Computed values

When TlLaCd$_2$Se$_4$ (#164) is calculated with r2SCAN, the mass per unit volume is 5.96 g/cc, the signed distance to the hull of all other phases (positive above) is 43 meV atom⁻¹ and the cohesive energy E$_c$ is 3.46 eV per atom.

When rock-salt NaCl (Fm-3m) is calculated with r2SCAN+rVV10, the mass per unit volume is 2.25 g/cc and the cohesive energy E$_c$ is 3.37 eV per atom. Measurements on it find a density of 2.17 g/cm³ (rock salt) and a cohesive energy of 3.2 eV per atom (single crystal, from experimental ionic cohesive energy, ionization energy and electron affinity).

We ran rev-vdW-DF2 on SbSeBr (Pnma) and found that its mass per unit volume is 5.37 g/cc and its signed distance to the hull of all other phases (positive above) is -39 meV atom⁻¹. As measured, it has a density of 5.57 g/cm³ (298 K, X-ray).

We ran r2SCAN on PtCdSn (#166) and found that its mass per unit volume is 10.83 g/cc, its signed distance to the hull of all other phases (positive above) is -9 meV atom⁻¹, its cohesive energy E$_c$ is 3.79 eV per atom and its DOS at E$_F$ is 0.38 per eV per atom.

We ran PBEsol on SrSb$_3$ (#225) and found that its mass per unit volume is 6.47 g/cc and its DOS at E$_F$ is 0.59 per eV per atom.

When nickeline (NiAs) is calculated with r2SCAN, the mass per unit volume is 7.88 g/cc. When it is measured, the density is 7.784 g/cm³ (nickeline).

When YCdTlPb (#47) is calculated with r2SCAN, the mass per unit volume is 9.81 g/cc, the signed distance to the hull of all other phases (positive above) is 11 meV atom⁻¹, the cohesive energy E$_c$ is 2.89 eV per atom and the DOS at E$_F$ is 0.42 per eV per atom.

We ran r2SCAN on Y$_2$TcH$_6$ (#225) and found that its mass per unit volume is 5.19 g/cc, its signed distance to the hull of all other phases (positive above) is 19 meV atom⁻¹, its cohesive energy E$_c$ is 3.78 eV per atom and its DOS at E$_F$ is 0.38 per eV per atom.